[r2SCAN molecular dynamics] dimerized Si(100) (2×1) with a single Cl chemisorbed on every dimer atom, recoil ejection of SiCl from the surface, kick 25° from the outward normal at a random open azimuth to the group SiCl as a whole, which has 3 Si-Si bonds to the surface and whose Si lies 1.94 Å below the highest atom, 1.18 nm² cell at 0 K, one trajectory after a recoil of 9.442 eV: m(SiCl) within the atomic spheres at t = 11.48 fs = 0.00 Bohr magnetons, m(SiCl) within the atomic spheres at t = 24.11 fs = 0.00 Bohr magnetons, m(SiCl) within the atomic spheres at t = 39.02 fs = 0.00 Bohr magnetons, m(SiCl) within the atomic spheres at t = 58.67 fs = 0.00 Bohr magnetons, m(SiCl) within the atomic spheres at t = 83.4 fs = 0.08 Bohr magnetons, m(SiCl) within the atomic spheres at t = 111.89 fs = 0.19 Bohr magnetons